Relaxed structures from a DFT study of S substituting for Co at the coincidence interface of B20 CoSi(001) with bcc Ta(110)

They can include metastable forms and reference structures, such as a clean host or a free molecule. Learned potentials proposed many of the starting structures, and made any amorphous part.

A slab (Co71SSi72Ta60, net moment 0.8 μB), relaxed in r2SCAN with the first 39 atoms held:
204
Lattice="8.7644 0 0 -4.3822 13.1466 0 0 0 33.8" pbc="T T F"
Ta 6.814 1.23 13.277
Ta -1.591 9.248 13.339
Ta 3.39 11.872 13.288
Ta 4.036 1.223 13.378
Ta 3.067 3.836 13.383
Ta 2.211 6.533 13.435
Ta 4.35 9.303 13.417
Ta 0.177 3.867 13.487
Ta -0.606 6.578 13.462
Ta 0.454 11.748 13.495
Ta -2.513 11.923 13.483
Ta 1.081 1.313 13.595
Ta 1.364 9.167 13.582
Ta 6.048 3.891 13.677
Ta 5.11 6.6 13.748
Si 2.817 10.682 15.446
Co 3.883 13.135 15.395
Si 2.891 2.192 15.513
Si 7.485 2.252 15.464
Co -0.564 8.584 15.537
Si -1.36 10.786 15.483
Co -0.665 13.049 15.486
Co -0.596 4.449 15.643
Co 3.928 4.419 15.566
Co 3.657 8.494 15.574
Si -1.608 6.481 15.715
Si 2.978 6.429 15.796
Si -2.849 8.643 15.81
Si 1.626 13.064 15.751
Co 5.139 2.089 16.113
Si 1.641 4.307 16.11
Co 5.041 10.828 16.141
Si -2.804 13.02 16.169
Si 1.542 8.58 16.307
Co 0.722 10.879 16.324
Co 0.769 2.182 16.38
Si 5.997 4.259 16.387
Co 0.708 6.452 16.391
Co 5.092 6.525 16.558
S 3.391 11.806 4.826
Ta 5.257 10.478 6.446
Ta 1.529 13.143 6.433
Ta 2.991 0.006 6.503
Ta 0.099 0.073 6.458
Ta 2.094 2.644 6.545
Ta 4.998 2.634 6.518
Ta -0.86 2.661 6.545
Ta -2.588 7.845 6.535
Ta 0.317 7.833 6.549
Ta 2.309 10.395 6.468
Ta -0.582 10.456 6.509
Ta 1.206 5.244 6.561
Ta 4.13 5.231 6.573
Ta -1.717 5.254 6.568
Ta 3.257 7.813 6.565
Ta 6.903 1.303 8.728
Ta -2.454 11.808 8.707
Ta 0.468 11.806 8.701
Ta 3.394 11.804 8.706
Ta 1.084 1.315 8.767
Ta 3.992 1.3 8.752
Ta 0.183 3.931 8.816
Ta 3.117 3.93 8.831
Ta 6.028 3.938 8.82
Ta -0.705 6.553 8.842
Ta 2.225 6.55 8.833
Ta 5.147 6.551 8.83
Ta -1.587 9.174 8.769
Ta 1.333 9.16 8.793
Ta 4.27 9.168 8.76
Ta 1.467 13.106 11.028
Ta 0.066 0 11.058
Ta -0.853 2.605 11.084
Ta 2.067 2.583 11.123
Ta 5.011 2.628 11.149
Ta 1.203 5.244 11.138
Ta 3.253 7.881 11.145
Ta -3.458 10.505 11.077
Ta -0.537 10.513 11.059
Ta 2.358 10.477 11.099
Ta -1.434 13.103 11.064
Ta -1.721 5.215 11.213
Ta 4.154 5.274 11.203
Ta 6.148 7.833 11.154
Ta 0.331 7.885 11.161
Co 7.272 1.152 17.547
Co 2.925 1.186 17.607
Co -1.519 9.894 17.592
Co 2.903 9.937 17.633
Si 3.776 12.168 17.578
Si -0.595 3.413 17.742
Si 3.826 3.376 17.692
Si -0.618 7.78 17.745
Si -0.611 12.158 17.662
Co 2.901 5.479 17.78
Co -1.49 5.571 17.794
Si 3.768 7.795 17.815
Si 5.158 1.188 18.397
Si 5.133 9.98 18.429
Si 0.764 1.191 18.459
Si 0.743 9.975 18.483
Co -2.762 12.103 18.497
Co 1.661 12.098 18.535
Co 1.666 3.323 18.592
Co 6.014 3.323 18.581
Si 0.758 5.584 18.552
Si 5.145 5.582 18.622
Co 1.617 7.736 18.613
Co 6.027 7.739 18.663
Co -0.545 13.028 19.796
Co 3.817 13.03 19.777
Si 2.971 2.005 19.885
Si 7.338 2.007 19.869
Co 3.827 4.236 19.878
Co -0.544 4.252 19.882
Si 2.944 6.411 19.944
Co -0.568 8.681 19.863
Co 3.835 8.682 19.881
Si -1.445 10.803 19.861
Si 2.957 10.806 19.882
Si -1.419 6.424 19.964
Co 0.71 2.054 20.74
Si 1.594 4.201 20.733
Si 5.978 4.198 20.737
Si 1.575 8.616 20.732
Co 0.704 10.852 20.744
Co 5.093 10.86 20.749
Si -2.795 12.979 20.671
Si 1.586 12.985 20.681
Co 5.102 2.059 20.752
Co 0.716 6.463 20.799
Co 5.084 6.468 20.805
Si -2.804 8.626 20.752
Co 2.906 1.142 22.025
Co 7.29 1.146 22.025
Co -1.473 9.942 22.044
Co 2.897 9.939 22.044
Si -0.599 3.38 22.097
Si 3.781 3.379 22.1
Co -1.478 5.535 22.065
Co 2.906 5.531 22.064
Si -0.605 7.795 22.115
Si 3.774 7.793 22.116
Si -0.61 12.165 22.074
Si 3.771 12.166 22.081
Si 0.766 1.192 22.89
Si 5.153 1.195 22.895
Si 0.771 5.582 22.916
Si 5.151 5.589 22.922
Si 0.76 9.986 22.91
Si 5.141 9.986 22.904
Co -2.751 12.114 22.95
Co 1.633 3.335 22.962
Co 6.02 3.343 22.961
Co 1.634 7.742 22.967
Co 6.017 7.747 22.981
Co 1.628 12.117 22.956
Co -0.539 4.27 24.237
Co 3.841 4.271 24.239
Co 3.841 8.674 24.245
Co -0.562 13.035 24.233
Co 3.828 13.039 24.234
Si 2.943 2.024 24.302
Si 7.333 2.031 24.295
Si -1.427 6.424 24.311
Si 2.954 6.415 24.309
Co -0.535 8.672 24.257
Si -1.442 10.793 24.303
Si 2.934 10.815 24.332
Co 0.701 2.044 25.127
Co 5.078 2.078 25.106
Si 1.59 4.198 25.117
Si 5.971 4.222 25.108
Co 0.71 6.426 25.122
Co 5.086 6.449 25.132
Si -2.793 8.603 25.138
Si 1.604 8.585 25.102
Co 5.087 10.814 25.148
Si -2.821 12.977 25.122
Si 1.56 12.973 25.144
Co 0.698 10.862 25.182
Co 2.957 1.118 26.433
Co 7.275 1.105 26.393
Co -1.429 5.508 26.404
Co 2.953 5.497 26.405
Co 2.923 9.908 26.43
Co -1.434 9.913 26.451
Si -0.642 12.135 26.538
Si 3.727 12.12 26.638
Si -0.55 3.359 26.664
Si 3.835 3.375 26.691
Si -0.574 7.706 26.66
Si 3.826 7.739 26.696
Co 1.63 3.29 27.24
Co 6.038 3.347 27.234
Co 1.636 7.644 27.197
Si 0.771 9.742 27.217
Si 0.762 1.132 27.299
Si 5.176 1.247 27.28
Si 0.807 5.49 27.276
Si 5.187 5.525 27.289
Co 6.009 7.689 27.255
Si 5.154 9.881 27.313
Co -2.817 12.074 27.26

A slab (Co71SSi72Ta60, net moment 0.2 μB), relaxed in r2SCAN with the first 39 atoms held:
204
Lattice="8.7644 0 0 -4.3822 13.1466 0 0 0 33.8" pbc="T T F"
Ta 6.814 1.23 13.277
Ta -1.591 9.248 13.339
Ta 3.39 11.872 13.288
Ta 4.036 1.223 13.378
Ta 3.067 3.836 13.383
Ta 2.211 6.533 13.435
Ta 4.35 9.303 13.417
Ta 0.177 3.867 13.487
Ta -0.606 6.578 13.462
Ta 0.454 11.748 13.495
Ta -2.513 11.923 13.483
Ta 1.081 1.313 13.595
Ta 1.364 9.167 13.582
Ta 6.048 3.891 13.677
Ta 5.11 6.6 13.748
Si 2.817 10.682 15.446
Co 3.883 13.135 15.395
Si 2.891 2.192 15.513
Si 7.485 2.252 15.464
Co -0.564 8.584 15.537
Si -1.36 10.786 15.483
Co -0.665 13.049 15.486
Co -0.596 4.449 15.643
Co 3.928 4.419 15.566
Co 3.657 8.494 15.574
Si -1.608 6.481 15.715
Si 2.978 6.429 15.796
Si -2.849 8.643 15.81
Si 1.626 13.064 15.751
Co 5.139 2.089 16.113
Si 1.641 4.307 16.11
Co 5.041 10.828 16.141
Si -2.804 13.02 16.169
Si 1.542 8.58 16.307
Co 0.722 10.879 16.324
Co 0.769 2.182 16.38
Si 5.997 4.259 16.387
Co 0.708 6.452 16.391
Co 5.092 6.525 16.558
Ta -0.846 2.618 6.53
Ta 2.088 2.63 6.534
Ta 5 2.623 6.531
Ta 1.207 5.245 6.548
Ta 0.322 7.849 6.54
Ta -2.589 7.857 6.546
Ta 3.244 7.857 6.549
Ta -3.473 10.48 6.513
Ta -0.552 10.478 6.516
Ta 2.38 10.5 6.518
Ta -4.352 13.118 6.504
Ta -1.419 13.131 6.511
Ta 1.496 13.141 6.501
Ta -1.716 5.246 6.555
Ta 4.13 5.241 6.558
Ta 1.063 1.302 8.744
Ta 6.898 1.306 8.749
Ta -2.45 11.814 8.743
Ta 0.468 11.802 8.738
Ta 3.978 1.3 8.765
Ta 0.182 3.928 8.794
Ta 3.11 3.935 8.813
Ta 6.023 3.94 8.811
Ta -0.698 6.55 8.825
Ta 2.227 6.556 8.811
Ta 5.152 6.55 8.82
Ta -1.571 9.176 8.781
Ta 1.354 9.173 8.77
Ta 4.276 9.166 8.78
Ta 3.396 11.804 8.751
Ta 1.461 13.112 11.041
Ta 0.066 0.011 11.067
Ta -0.854 2.618 11.086
Ta 2.064 2.586 11.112
Ta 5.007 2.639 11.148
Ta 1.203 5.245 11.127
Ta 3.254 7.87 11.148
Ta -3.452 10.501 11.089
Ta -0.535 10.509 11.072
Ta 2.36 10.469 11.108
Ta -1.434 13.108 11.076
Ta -1.719 5.216 11.205
Ta 4.151 5.276 11.195
Ta 6.152 7.824 11.152
Ta 0.334 7.883 11.151
Co 7.272 1.154 17.549
Co 2.926 1.187 17.608
Co -1.518 9.894 17.591
Co 2.904 9.937 17.632
Si 3.778 12.17 17.578
Si -0.594 3.413 17.744
Si 3.826 3.375 17.695
Si -0.618 7.779 17.743
Si -0.609 12.159 17.662
Co 2.901 5.478 17.78
Co -1.49 5.569 17.794
Si 3.768 7.794 17.813
Si 5.158 1.189 18.398
Si 5.134 9.98 18.427
Si 0.765 1.193 18.46
Si 0.745 9.974 18.481
Co -2.76 12.106 18.498
Co 1.663 12.101 18.534
Co 1.665 3.323 18.595
Co 6.014 3.324 18.584
Si 0.758 5.58 18.553
Si 5.144 5.578 18.622
Co 1.617 7.732 18.611
Co 6.028 7.736 18.66
Co -0.546 13.033 19.797
Co 3.819 13.035 19.779
Si 2.97 2.008 19.891
Si 7.339 2.009 19.873
Co -0.546 4.25 19.888
Co 3.825 4.234 19.884
Si 2.943 6.409 19.945
Co -0.567 8.678 19.858
Co 3.837 8.679 19.876
Si -1.443 10.804 19.855
Si 2.96 10.807 19.875
Si -1.421 6.419 19.965
Co 0.712 2.057 20.748
Si 1.593 4.2 20.74
Si 5.975 4.196 20.743
Si -2.804 8.622 20.745
Si 1.577 8.612 20.725
Co 0.705 10.852 20.735
Co 5.097 10.861 20.743
Si -2.79 12.984 20.671
Si 1.587 12.989 20.679
Co 5.1 2.062 20.756
Co 0.717 6.455 20.8
Co 5.084 6.462 20.805
Co 7.292 1.149 22.032
Co 2.902 1.151 22.042
Co -1.472 9.94 22.032
Co 2.909 9.935 22.028
Si -0.603 3.381 22.105
Si 3.775 3.379 22.114
Co -1.479 5.53 22.068
Co 2.906 5.53 22.07
Si -0.606 7.787 22.104
Si 3.775 7.788 22.111
Si -0.603 12.171 22.07
Si 3.779 12.17 22.072
Si 0.767 1.205 22.9
Si 5.148 1.202 22.896
Si 0.771 5.58 22.927
Si 5.147 5.578 22.928
Si 0.765 9.978 22.884
Si 5.15 9.98 22.893
Co -2.742 12.12 22.943
Co 1.633 12.118 22.943
Co 1.628 3.339 22.985
Co 6.013 3.34 22.974
Co 1.635 7.741 22.963
Co 6.018 7.733 22.971
Co -0.538 8.664 24.233
Co 3.851 8.665 24.239
Co -0.545 13.05 24.235
Co 3.851 13.042 24.23
Si 2.935 2.039 24.349
Si 7.326 2.018 24.291
Co -0.557 4.265 24.255
Co 3.828 4.269 24.261
Si -1.437 6.415 24.318
Si 2.952 6.425 24.312
Si -1.424 10.799 24.284
Si 2.961 10.802 24.282
Si 5.948 4.211 25.136
Co 5.087 6.433 25.142
Co 0.699 6.465 25.121
Si -2.79 8.589 25.116
Si 1.591 8.608 25.106
Co 0.713 10.823 25.106
Co 5.103 10.828 25.119
Si -2.776 12.97 25.093
Si 1.588 12.964 25.106
Co 5.086 2.034 25.153
Co 0.701 2.091 25.203
Si 1.565 4.203 25.171
Co 7.282 1.132 26.421
Co -1.425 5.506 26.449
Co 2.897 5.494 26.409
Co -1.427 9.89 26.39
Co 2.955 9.899 26.397
Co 2.942 1.109 26.479
Si -0.652 3.378 26.54
Si 3.754 3.369 26.627
Si 3.802 12.075 26.618
Si -0.547 7.768 26.695
Si 3.833 7.753 26.67
Si -0.532 12.07 26.663
Si 0.602 1.005 27.165
Co 1.656 7.741 27.239
Co 6.012 7.688 27.248
Co -2.725 12.051 27.195
Si 5.165 1.107 27.317
Co 5.949 3.304 27.267
Si 5.148 5.522 27.312
Si 0.799 5.641 27.296
Si 0.811 9.91 27.285
Si 5.194 9.898 27.271
Co 1.627 12.066 27.256
S 2.055 0.626 28.612

A slab (Co71SSi72Ta60, net moment 1.2 μB), relaxed in r2SCAN with the first 39 atoms held:
204
Lattice="8.7644 0 0 -4.3822 13.1466 0 0 0 33.8" pbc="T T F"
Ta 6.814 1.23 13.277
Ta -1.591 9.248 13.339
Ta 3.39 11.872 13.288
Ta 4.036 1.223 13.378
Ta 3.067 3.836 13.383
Ta 2.211 6.533 13.435
Ta 4.35 9.303 13.417
Ta 0.177 3.867 13.487
Ta -0.606 6.578 13.462
Ta 0.454 11.748 13.495
Ta -2.513 11.923 13.483
Ta 1.081 1.313 13.595
Ta 1.364 9.167 13.582
Ta 6.048 3.891 13.677
Ta 5.11 6.6 13.748
Si 2.817 10.682 15.446
Co 3.883 13.135 15.395
Si 2.891 2.192 15.513
Si 7.485 2.252 15.464
Co -0.564 8.584 15.537
Si -1.36 10.786 15.483
Co -0.665 13.049 15.486
Co -0.596 4.449 15.643
Co 3.928 4.419 15.566
Co 3.657 8.494 15.574
Si -1.608 6.481 15.715
Si 2.978 6.429 15.796
Si -2.849 8.643 15.81
Si 1.626 13.064 15.751
Co 5.139 2.089 16.113
Si 1.641 4.307 16.11
Co 5.041 10.828 16.141
Si -2.804 13.02 16.169
Si 1.542 8.58 16.307
Co 0.722 10.879 16.324
Co 0.769 2.182 16.38
Si 5.997 4.259 16.387
Co 0.708 6.452 16.391
Co 5.092 6.525 16.558
Ta -0.846 2.619 6.53
Ta 2.088 2.63 6.534
Ta 4.999 2.624 6.531
Ta 1.207 5.246 6.548
Ta 0.322 7.849 6.54
Ta -2.59 7.856 6.545
Ta 3.244 7.857 6.549
Ta -3.473 10.48 6.513
Ta -0.553 10.478 6.516
Ta 2.38 10.501 6.518
Ta -4.353 13.118 6.504
Ta -1.419 13.131 6.51
Ta 1.496 13.142 6.501
Ta -1.716 5.246 6.554
Ta 4.13 5.241 6.558
Ta 1.063 1.302 8.744
Ta 6.898 1.306 8.749
Ta -2.45 11.814 8.743
Ta 0.468 11.802 8.738
Ta 3.977 1.3 8.765
Ta 0.182 3.928 8.794
Ta 3.11 3.935 8.812
Ta 6.023 3.94 8.811
Ta -0.698 6.549 8.825
Ta 2.227 6.555 8.811
Ta 5.152 6.55 8.82
Ta -1.571 9.176 8.78
Ta 1.354 9.173 8.77
Ta 4.276 9.166 8.78
Ta 3.396 11.804 8.752
Ta 1.461 13.112 11.041
Ta 0.066 0.011 11.067
Ta -0.854 2.618 11.086
Ta 2.064 2.586 11.112
Ta 5.007 2.639 11.148
Ta 1.203 5.245 11.127
Ta 3.253 7.87 11.148
Ta -3.452 10.501 11.089
Ta -0.535 10.509 11.072
Ta 2.36 10.469 11.108
Ta -1.434 13.108 11.076
Ta -1.719 5.216 11.205
Ta 4.151 5.276 11.195
Ta 6.152 7.824 11.152
Ta 0.334 7.883 11.151
Co 7.272 1.152 17.548
Co 2.925 1.186 17.607
Co -1.518 9.894 17.592
Co 2.904 9.937 17.633
Si 3.777 12.168 17.578
Si -0.594 3.413 17.742
Si 3.827 3.375 17.692
Si -0.618 7.781 17.745
Si -0.61 12.158 17.662
Co 2.902 5.479 17.78
Co -1.49 5.572 17.794
Si 3.769 7.796 17.815
Si 5.158 1.188 18.397
Si 5.133 9.98 18.43
Si 0.765 1.191 18.46
Si 0.744 9.975 18.484
Co -2.761 12.103 18.498
Co 1.662 12.098 18.535
Co 1.667 3.323 18.592
Co 6.015 3.324 18.581
Si 0.759 5.584 18.552
Si 5.145 5.582 18.622
Co 1.618 7.736 18.613
Co 6.028 7.74 18.663
Co -0.545 13.028 19.797
Co 3.818 13.03 19.777
Si 2.972 2.005 19.886
Si 7.34 2.007 19.868
Co 3.828 4.235 19.879
Co -0.543 4.252 19.882
Si 2.945 6.411 19.944
Co -0.568 8.682 19.863
Co 3.836 8.682 19.881
Si -1.445 10.804 19.862
Si 2.957 10.805 19.883
Si -1.418 6.425 19.964
Co 0.71 2.055 20.74
Si 1.595 4.202 20.734
Si 5.979 4.198 20.737
Si 1.577 8.617 20.731
Co 0.705 10.853 20.746
Si -2.795 12.979 20.672
Si 1.587 12.985 20.68
Co 5.104 2.06 20.752
Co 0.718 6.464 20.799
Co 5.086 6.47 20.805
Si -2.804 8.628 20.752
Co 5.094 10.861 20.752
Co 2.904 1.142 22.026
Co 7.287 1.146 22.024
Co -1.476 9.943 22.046
Co 2.897 9.939 22.047
Si -0.598 3.381 22.096
Si 3.782 3.379 22.101
Co -1.478 5.536 22.064
Co 2.908 5.531 22.065
Si -0.604 7.796 22.113
Si 3.775 7.793 22.116
Si -0.61 12.165 22.076
Si 3.77 12.166 22.081
Si 0.767 1.195 22.89
Si 5.154 1.198 22.897
Si 0.773 5.583 22.915
Si 5.152 5.589 22.922
Si 0.761 9.985 22.909
Si 5.141 9.992 22.914
Co 1.635 3.336 22.965
Co 6.021 3.344 22.961
Co 1.637 7.741 22.969
Co 6.018 7.75 22.982
Co -2.753 12.114 22.957
Co 1.63 12.119 22.958
Co -0.537 4.273 24.235
Co 3.843 4.271 24.241
Co 3.847 8.676 24.245
Co -0.561 13.043 24.229
Co 3.831 13.048 24.222
Si 2.942 2.023 24.308
Si 7.333 2.029 24.297
Si -1.425 6.424 24.309
Si 2.957 6.415 24.312
Co -0.538 8.671 24.256
Si -1.444 10.797 24.304
Si 2.942 10.827 24.341
Co 0.702 2.046 25.126
Co 5.079 2.079 25.11
Si 1.589 4.2 25.12
Si 5.974 4.223 25.108
Co 0.71 6.431 25.122
Co 5.096 6.452 25.132
Si -2.787 8.614 25.137
Si 1.592 8.592 25.102
Si -2.821 12.982 25.128
Co 5.067 10.838 25.172
Co 0.704 10.855 25.165
Si 1.566 12.96 25.157
Co 2.962 1.111 26.448
Co 7.275 1.107 26.396
Co -1.427 5.51 26.402
Co 2.954 5.496 26.408
Co 2.97 9.833 26.41
Co -1.404 9.919 26.447
Si -0.642 12.133 26.521
Si -0.548 3.361 26.662
Si 3.837 3.375 26.698
Si -0.559 7.713 26.672
Si 3.846 7.701 26.692
Si 3.692 12.148 26.862
Co 1.631 3.291 27.245
Co 6.042 3.355 27.234
Co 1.631 7.649 27.216
Si 0.804 9.821 27.236
Si 0.757 1.143 27.299
Si 5.185 1.259 27.283
Si 0.807 5.489 27.281
Si 5.196 5.528 27.296
Co 6.028 7.69 27.27
Si 5.221 9.875 27.308
Co -2.829 12.078 27.265
S 2.432 10.902 28.376

A slab (Co71SSi72Ta60, net moment 1.1 μB), relaxed in r2SCAN with the first 39 atoms held:
204
Lattice="8.7644 0 0 -4.3822 13.1466 0 0 0 33.8" pbc="T T F"
Ta 6.814 1.23 13.277
Ta -1.591 9.248 13.339
Ta 3.39 11.872 13.288
Ta 4.036 1.223 13.378
Ta 3.067 3.836 13.383
Ta 2.211 6.533 13.435
Ta 4.35 9.303 13.417
Ta 0.177 3.867 13.487
Ta -0.606 6.578 13.462
Ta 0.454 11.748 13.495
Ta -2.513 11.923 13.483
Ta 1.081 1.313 13.595
Ta 1.364 9.167 13.582
Ta 6.048 3.891 13.677
Ta 5.11 6.6 13.748
Si 2.817 10.682 15.446
Co 3.883 13.135 15.395
Si 2.891 2.192 15.513
Si 7.485 2.252 15.464
Co -0.564 8.584 15.537
Si -1.36 10.786 15.483
Co -0.665 13.049 15.486
Co -0.596 4.449 15.643
Co 3.928 4.419 15.566
Co 3.657 8.494 15.574
Si -1.608 6.481 15.715
Si 2.978 6.429 15.796
Si -2.849 8.643 15.81
Si 1.626 13.064 15.751
Co 5.139 2.089 16.113
Si 1.641 4.307 16.11
Co 5.041 10.828 16.141
Si -2.804 13.02 16.169
Si 1.542 8.58 16.307
Co 0.722 10.879 16.324
Co 0.769 2.182 16.38
Si 5.997 4.259 16.387
Co 0.708 6.452 16.391
Co 5.092 6.525 16.558
Ta -0.846 2.618 6.53
Ta 2.088 2.629 6.533
Ta 5 2.623 6.531
Ta 1.207 5.245 6.548
Ta 0.322 7.849 6.54
Ta -2.589 7.856 6.545
Ta 3.244 7.857 6.549
Ta -3.473 10.48 6.513
Ta -0.552 10.478 6.516
Ta 2.38 10.5 6.518
Ta -4.352 13.118 6.504
Ta -1.419 13.131 6.51
Ta 1.497 13.141 6.501
Ta -1.716 5.246 6.554
Ta 4.13 5.24 6.558
Ta 1.063 1.302 8.744
Ta 6.898 1.306 8.749
Ta -2.45 11.814 8.743
Ta 0.468 11.802 8.738
Ta 3.978 1.299 8.765
Ta 0.182 3.928 8.794
Ta 3.11 3.935 8.812
Ta 6.023 3.94 8.811
Ta -0.698 6.549 8.825
Ta 2.227 6.555 8.811
Ta 5.152 6.55 8.82
Ta -1.571 9.176 8.78
Ta 1.354 9.173 8.77
Ta 4.276 9.166 8.78
Ta 3.396 11.804 8.752
Ta 1.461 13.112 11.041
Ta 0.066 0.011 11.067
Ta -0.854 2.618 11.086
Ta 2.064 2.586 11.112
Ta 5.007 2.639 11.148
Ta 1.203 5.245 11.127
Ta 3.253 7.87 11.148
Ta -3.452 10.501 11.089
Ta -0.535 10.509 11.072
Ta 2.36 10.469 11.108
Ta -1.434 13.107 11.076
Ta -1.719 5.216 11.205
Ta 4.151 5.276 11.195
Ta 6.152 7.824 11.152
Ta 0.334 7.882 11.151
Co 7.272 1.154 17.547
Co 2.925 1.188 17.606
Co -1.519 9.893 17.591
Co 2.904 9.936 17.632
Si 3.777 12.169 17.577
Si -0.595 3.414 17.743
Si 3.826 3.377 17.694
Si -0.619 7.779 17.745
Si -0.611 12.158 17.66
Co 2.901 5.48 17.781
Co -1.491 5.572 17.794
Si 3.768 7.794 17.815
Si 5.158 1.19 18.395
Si 5.132 9.978 18.429
Si 0.764 1.193 18.459
Si 0.743 9.973 18.482
Co -2.762 12.103 18.495
Co 1.662 12.099 18.534
Co 1.666 3.326 18.593
Co 6.013 3.326 18.582
Si 0.758 5.584 18.553
Si 5.145 5.582 18.625
Co 1.617 7.733 18.613
Co 6.027 7.737 18.663
Co -0.546 13.031 19.791
Co 3.818 13.032 19.775
Si 2.971 2.01 19.884
Si 7.338 2.009 19.868
Co 3.828 4.239 19.884
Co -0.545 4.254 19.884
Co -0.568 8.677 19.862
Co 3.836 8.678 19.883
Si -1.445 10.802 19.855
Si 2.958 10.803 19.879
Si -1.419 6.422 19.966
Si 2.945 6.411 19.95
Co 0.71 2.059 20.739
Co 5.1 2.066 20.748
Si 1.593 4.207 20.738
Si 5.977 4.198 20.744
Si 1.574 8.611 20.73
Co 0.704 10.852 20.734
Co 5.094 10.857 20.747
Si -2.793 12.981 20.665
Si 1.585 12.99 20.675
Co 0.718 6.46 20.802
Co 5.086 6.468 20.814
Si -2.804 8.62 20.754
Co 2.904 1.149 22.024
Co 7.286 1.152 22.022
Co -1.476 9.941 22.034
Co 2.905 9.927 22.036
Si -0.602 3.385 22.101
Si 3.787 3.388 22.112
Co -1.482 5.533 22.067
Co 2.904 5.537 22.078
Si -0.615 7.779 22.113
Si 3.776 7.787 22.127
Si -0.606 12.171 22.063
Si 3.775 12.167 22.068
Si 0.765 1.198 22.88
Si 5.149 1.21 22.891
Si 0.759 5.592 22.937
Si 5.15 5.582 22.936
Si 0.766 9.988 22.886
Si 5.148 9.975 22.904
Co -2.751 12.117 22.939
Co 1.637 12.118 22.938
Co 1.632 3.345 22.958
Co 6.015 3.353 22.982
Co 1.628 7.737 22.985
Co 6.025 7.723 22.997
Co -0.533 8.68 24.226
Co -0.553 13.049 24.218
Co 3.836 13.036 24.221
Si 2.948 2.038 24.293
Si 7.318 2.023 24.29
Co -0.564 4.271 24.253
Co 3.854 4.277 24.267
Si 2.959 6.425 24.318
Co 3.853 8.656 24.264
Si -1.436 10.816 24.28
Si 2.955 10.802 24.303
Si -1.465 6.365 24.402
Co 0.691 2.051 25.101
Co 5.073 2.073 25.13
Si 1.574 4.219 25.088
Si 1.609 8.613 25.117
Co 0.708 10.84 25.105
Co 5.086 10.816 25.141
Si -2.808 12.973 25.102
Si 1.571 12.985 25.091
Si 6.051 4.269 25.197
Co 5.106 6.424 25.177
Co 0.685 6.479 25.174
Si -2.803 8.568 25.159
Co 2.91 1.141 26.397
Co 7.297 1.113 26.387
Co 2.916 5.53 26.413
Co -1.456 9.932 26.388
Co 2.952 9.871 26.429
Si -0.542 7.902 26.502
Si -0.65 3.329 26.561
Si 3.769 3.363 26.677
Si 3.85 7.728 26.73
Si 3.813 12.13 26.669
Si -0.569 12.16 26.655
Co 1.54 3.333 27.215
Co 5.977 3.274 27.239
Si 0.791 5.489 27.243
Co -2.765 12.082 27.235
Co 1.622 12.097 27.221
Si 0.76 1.125 27.263
Si 5.15 1.121 27.281
Si 5.148 5.46 27.274
Co 6.114 7.614 27.334
Co 1.575 7.737 27.336
Si 5.194 9.898 27.318
Si 0.786 9.983 27.279
S -0.513 6.815 28.5
